DFT results

1. Al5P2As3 (space group R3m), +1% biaxial strain in the (0001) plane: LDA m$_e$* 0.32 mₑ